Calculations on the reaction N-[C4H8O]* + RuCp2 → N-Ru(C5H5)* + [C4H8O]C5H5* (RuCp2 = bis(cyclopentadienyl)ruthenium) at a full inhibitor layer of butanal (bound by butanal → C4H8O*; 0.9 per nm²) on amorphous Si3N4 with 4.3 NH2 and 4.3 NH per 100 Å² of surface (A = 1.16 nm² per cell) with optB88-vdW//r2SCAN+rVV10 (remark: not checked against measurements; a higher saddle may lie on the way; from a constrained structure, not a true saddle; its edge-sharing tetrahedra may be unusually reactive; one patch of a glass that a learned potential made; the slab has a lower form) yield a transition-state energy (relative to the separated reactants) of 2.64 eV and an activation barrier (from the adsorbed state) of 3.71 eV. Calculations on MoO2Cl2 adsorbed on a full inhibitor layer of butylphosphonic acid (bound by BuPO3H2 → PC4H10O3* + ½ H2; 5.6 per nm²), less one molecule per cell, on clean TiN(100) surface (supercell area 1.78 nm², p_gas = 10 Pa) with transition-state theory on rev-vdW-DF2//r2SCAN+rVV10 (remark: not checked against measurements; the adsorbed precursor is ionized, so this holds only at about one per cell; with estimated vibrations) yield a log10 of the equilibrium fractional coverage by the intact molecule, ignoring reactions (400 °C) of -9.0. Calculations on a Si vacancy with added 3 H near the interface of SiO2 on Si(001) (model 3) (located in Si, interface 1 at a distance of 3.4 Å) with HSE06 (remark: one site in one model; a nearby site is lower; a lower state of another sort isn't counted; includes a wider rearrangement of the stack; not checked against measurements) yield a binding energy (positive if bound) relative to 3 free H atoms (charge 0 before and after) of 8.68 eV, a binding energy (positive if bound) relative to 3 free H atoms (Fermi level at the VBM of Si) of 8.73 eV and a binding energy (positive if bound) relative to 3 free H atoms (Fermi level at mid-gap of Si) of 8.68 eV. Calculations on an isolated pair of neutral Si and Cl atoms (lowest electronic state found, relative to the separate atoms) with scalar-relativistic Hartree-Fock (remark: not checked against measurements) yield an interaction energy (0.4 Å apart) of 1158.0 eV, an interaction energy (0.45 Å apart) of 841.0 eV, an interaction energy (0.5 Å apart) of 621.6 eV, an interaction energy (0.6 Å apart) of 361.8 eV, an interaction energy (0.7 Å apart) of 227.5 eV and an interaction energy (0.8 Å apart) of 151.8 eV. Calculations on Zr(OiPr)4 adsorbed on α-cristobalite SiO2(101) with 4.9 single silanols per nm² (coverage 0.61 per nm², intact) with r2SCAN+rVV10 (remark: at best metastable, as a reacted form is lower in r2SCAN+rVV10) yield a net Bader charge on the adsorbate of 0.06 e and a vacuum level shift on adsorption of -0.33 eV. With rev-vdW-DF2, we obtain for the reaction Ru(cymene)(chd)* → Ru(cyclo[CH2CHCHCHCHCH])(cymene)* + H* on Ru(0001) precovered with 3.8 NH per nm² (1.59 nm² cell, chd: 1,3-cyclohexadiene, cymene: p-cymene) (remark: this method missed its lab check on clean surfaces' barriers; it binds differently on the clean surface) an energy of the transition state less that on the clean surface, both relative to the gas of 0.84 eV. With r2SCAN on r2SCAN+rVV10 geometries, we obtain for the reaction Si-N + H2 → Si-H + H-N of one molecule with one Si-N bond in a-SiN:H with 20 at.% H (Si44N62H26 model) (one bond selected for low ETS, r = 1.88 Å, CN(attacked Si) = 4 N, CN(leaving N) = 3 Si, θ(Si–N–Si) = 119° and 129° relative to the bond) (remark: the same calculation in r2SCAN+rVV10 missed its lab check on reaction energies; the glass is a bond-switching model; counted from a lower form of the glass) a reaction energy (from the free gas and the empty glass, negative if favourable) of -0.56 eV. With PBEsol on HSE06 geometries, we obtain for a Si monovacancy in zircon-type hafnium(IV) silicate (charge +1, spin 3/2, about Cs symmetry, nucleus: Si with 5 O at 1.65 to 1.78 Å, part of the defect, 3.28 Å from the atom with the most spin) (remark: this charge is never the stable one; a lower, rearranged state exists; the state is in doubt; the ground state is unsure) a net spin on the atom (in its Voronoi cell) of -0.012 electrons. With r2SCAN+rVV10, we obtain for layered hexagonal (held flat) GaN with Sc on 41.7% of the cation sites (clamped to the wurtzite phase's (0001) plane at -1% biaxial strain, one quasi-random Ga28Sc20N48 cell) a mean Bader charge of Ga of 1.67 e, a mean Bader charge of Sc of 1.87 e and a mean Bader charge of N of -1.75 e. With RPBE//rev-vdW-DF2, we obtain for CH3N(ads) → CH3(ads) + N(ads) on the Rh(111) surface an activation barrier from the adsorbed reactant of 1.68 eV. Calculations on one NH3 molecule in glassy Si4O5N2 (static geometry at the minimum-energy site of one simulation cell, centre 2.4 Å from the closest atom of the guest-free glass, closest contact N···Si = 2.04 Å) with r2SCAN+rVV10 (remark: a learned potential made the glass) yield a harmonic wavenumber of the guest with the glass held still (highest mode) of 3510 cm-1, a harmonic wavenumber of the guest with the glass held still (2nd highest mode) of 3490 cm-1, a harmonic wavenumber of the guest with the glass held still (3rd highest mode) of 3390 cm-1, a harmonic wavenumber of the guest with the glass held still (4th highest mode) of 1640 cm-1, a harmonic wavenumber of the guest with the glass held still (5th highest mode) of 1620 cm-1 and a harmonic wavenumber of the guest with the glass held still (6th highest mode) of 1300 cm-1. Calculations on a single Mo adatom on Ta(110) with Zn in a quarter of its top layer with RPBE (remark: not checked against measurements; the added element's arrangement is assumed) yield a hopping diffusion barrier in the easiest direction of 1.201 eV and a barrier for exchange with a surface atom of 0.837 eV. Calculations on a C atom (bonded to 2 H, C and Ga; one of 3 alike) of intact adsorbed GaEt3 on OH/H-terminated Si(100)-(2×1) (one of each per dimer, all OH on the same side of the dimer row) (θ = 0.85 nm⁻²) with HSE06 ΔSCF on r2SCAN+rVV10 geometries (remark: not checked against measurements) yield a core-level C 1s binding-energy shift (relative to C bonded to 2 H, C and Ga in gaseous GaEt3) of -1.92 eV. Calculations on a rutile (110) TiO2/SiO2 SL (1 and 3 cation planes in turn, stress-free, space group Pmc21, the ideal rutile cell's axes a ≤ b, single domain at 0 K and fixed strain) with LDA (remark: the same calculation in r2SCAN+rVV10 missed its lab check; undoped rutile TiO2 comes out much too soft) yield a permittivity between fields of ±1 MV/cm (normal to the layers) of 16.2, a polarization induced by 1 MV/cm (normal to the layers) of 1.34 μC/cm² and an energy density stored at 1 MV/cm (normal to the layers) of 0.67 J/cm³. With r2SCAN+rVV10, we obtain for the reaction O-Hf(NMe2)3* + H2O → O-Hf(NMe2)2(OH)* + HNMe2 (co-reactant's ligand exchange; following O-H* + Hf(NMe2)4 → O-Hf(NMe2)3* + HNMe2; the grafted Hf is bonded to two O of the surface) on hydroxylated m-ZrO2(-111) (4.5 bridging OH nm⁻²) (A = 1.33 nm² per surface cell) (remark: this method missed its lab check on barriers; the barrier may be largely the molecule's release from another site) an activation barrier (from the adsorbed state) of 1.29 eV, a transition-state energy (relative to the separated reactants) of 0.03 eV and a reverse barrier (from the adsorbed products) of 1.01 eV. Calculations on polar orthorhombic (Pca21) Hf0.5Zr0.5O2 with Te on 6.25% of the cation sites (stress-free, one quasi-random Hf15Zr15Te2O64 cell, uniform polarization reversal with the polar and spacer layers swapping roles) with HSE06 on r2SCAN+rVV10 geometries (remark: another path to the same state is lower) yield a calculated band gap (at the transition state) of 4.31 eV.